First-principles data

1. NH<sub>2</sub>/NH-terminated amorphous Si<sub>3</sub>N<sub>4</sub> (4.3 NH<sub>2</sub>/nm², 4.3 NH/nm²), reaction N-H* + Si2H6 → N-SiH3* + SiH4, 1.16 nm² surface unit cell, gas-phase pressure of 10 Pa: transition-state theory on r2SCAN+rVV10 (remark: this method missed its lab check on sticking probabilities; a lower path may exist; its edge-sharing tetrahedra may be unusually reactive; one patch of a glass that a learned potential made; the slab has a lower form; with estimated vibrations) Arrhenius activation energy of the reaction from the adsorbed state (250 °C) 1.35 eV, log10 of the prefactor of the reaction from the adsorbed state in s⁻¹ (250 °C) 12.7, log10 of the rate constant of the reaction from the adsorbed state in s⁻¹ (250 °C) -0.3, log10 of the reverse rate constant in s⁻¹ (250 °C) -5.1, log10 of the reaction probability per collision (250 °C) -12.5
2. bare W(110) slab, reaction MoCl5 → MoCl4* + Cl* at a full inhibitor layer of C6H6 (bound by C6H6 → C6H5* + ½ H2; 2.7 per nm²), 1.48 nm² surface unit cell, gas-phase pressure of 10 Pa: transition-state theory on rev-vdW-DF2//r2SCAN+rVV10 (remark: not checked against measurements; each molecule is taken to wait as the bound ion; from a constrained structure, not a true saddle; the adsorbed precursor is ionized, so this holds only at about one per cell; the inhibitors move aside, over an unknown barrier; the rate leaves out the wait in a deeper state, so may be far too fast; the top may be a constrained point on the way into the layer; with estimated vibrations) Arrhenius activation energy of the reaction from the adsorbed state (400 °C) 1.36 eV, log10 of the rate constant of the reaction from the adsorbed state in s⁻¹ (400 °C) 2.5, log10 of the forward rate per site in s⁻¹, ignoring the reverse reaction (400 °C) -0.5
3. amorphous SiO<sub>2</sub> surface bearing 4.1 OH groups per nm², reaction Mo(CO)6 → Mo(CO)5* + CO at a full inhibitor layer of (dimethylamino)trimethylsilane (bound by SiMe3(NMe2) + H* → SiC3H9* + C2H7N; 2.8 per nm²), less one molecule per cell,, 1.45 nm² surface unit cell, gas-phase pressure of 10 Pa: transition-state theory on ωB97M-V//r2SCAN+rVV10 (remark: not checked against measurements; one patch of a glass that a learned potential made; the slab has a lower form; with estimated vibrations) Arrhenius activation energy of the reaction from the adsorbed state (250 °C) 1.28 eV, log10 of the rate constant of the reaction from the adsorbed state in s⁻¹ (250 °C) 0.4, log10 of the reverse rate constant in s⁻¹ (250 °C) 9.0, Arrhenius activation energy of desorption of the gaseous product (250 °C) 0.10 eV, log10 of the rate constant of desorption of the gaseous product in s⁻¹ (250 °C) 12.5, log10 of the reaction probability per collision (250 °C) -10.8
4. bare Ru(0001) slab, reaction HfCp(NMe2)3 → C11H22HfN3* + H* (by C-H scission; HfCp(NMe2)3 = (cyclopentadienyl)tris(dimethylamido)hafnium) at a full inhibitor layer of methanesulfonic acid (bound by MeSO3H → CH3SO3* + ½ H2; 5.7 per nm²), 1.57 nm² surface unit cell, gas-phase pressure of 10 Pa: transition-state theory on optB88-vdW//r2SCAN+rVV10 (remark: not checked against measurements; a higher saddle may lie on the way; an inhibitor lifts off the surface, over an unknown barrier; includes a rearrangement of the surface; the inhibitors move aside, over an unknown barrier; with estimated vibrations) Arrhenius activation energy of the reaction from the adsorbed state (250 °C) 0.86 eV, log10 of the rate constant of the reaction from the adsorbed state in s⁻¹ (250 °C) 0.1, log10 of the reaction probability per collision (250 °C) -11.3
5. amorphous Al2O3 with 7.2 OH per nm², reaction [C6H5O]* + MoCl5 → Cl* + [C6H5O]MoCl4 at a full inhibitor layer of phenol (bound by phenol + OH* → C6H5O* + H2O; 3.6 per nm²), 1.11 nm² cell, gas at 10 Pa: transition-state theory on optB88-vdW//r2SCAN+rVV10 (remark: not checked against measurements; from a constrained structure, not a true saddle; one patch of a glass that a learned potential made; the constraint may raise the top; the products lie above the transition state; the slab has a lower form; with estimated vibrations) Arrhenius activation energy of the reaction from the adsorbed state (400 °C) 0.89 eV, log10 of the rate constant of the reaction from the adsorbed state in s⁻¹ (400 °C) 3.6, log10 of the reaction probability per collision (400 °C) -7.6
6. amorphous HfO2 with 6.7 OH per nm², reaction O-H* + Hf(NMe2)4 → O-Hf(NMe2)3* + HNMe2 (Hf(NMe2)4 = tetrakis(dimethylamido)hafnium) at a full inhibitor layer of 2,2,6,6-tetramethyl-3,5-heptanedione (enol) (bound by Hthd + OH* → C11H19O2* + H2O; 1.7 per nm²), 1.19 nm² cell, gas at 10 Pa: transition-state theory on HSE06-D3(BJ)//r2SCAN+rVV10 (remark: not checked against measurements; a surface atom is drawn up, over an unknown barrier; an unconfirmed saddle; one patch of a glass that a learned potential made; with estimated vibrations) Arrhenius activation energy of the reaction from the adsorbed state (250 °C) 1.89 eV, log10 of the rate constant of the reaction from the adsorbed state in s⁻¹ (250 °C) -8.3, log10 of the reverse rate constant in s⁻¹ (250 °C) 9.3, log10 of the reaction probability per collision (250 °C) -21.8
7. bare TiN(100) surface, reaction [C2H5O]* + HfCl4 → Cl* + [C2H5O]HfCl3 at a full inhibitor layer of ethanol (bound by EtOH → C2H5O* + ½ H2; 6.7 per nm²), less one molecule per cell,, 1.78 nm² surface unit cell, gas-phase pressure of 10 Pa: transition-state theory on r2SCAN+rVV10 (remark: not checked against measurements; from a constrained structure, not a true saddle; the constraint may raise the top; the products lie above the transition state; with estimated vibrations) Arrhenius activation energy of the reaction from the adsorbed state (250 °C) 0.21 eV, log10 of the prefactor of the reaction from the adsorbed state in s⁻¹ (250 °C) 12.7, log10 of the rate constant of the reaction from the adsorbed state in s⁻¹ (250 °C) 10.7, log10 of the reaction probability per collision (250 °C) -1.8